Calculated properties

At the DFT (r2SCAN) level, Sc at the Σ9 (221)[1-10] symmetric tilt grain boundary in fcc Cu (substituting for Cu 2.2 Å from the boundary plane, one solute atom per 0.77 nm²) (remark: this method missed its lab check) shows a segregation energy relative to a substitutional site in bulk Cu (negative = favorable segregation) of -0.18 eV.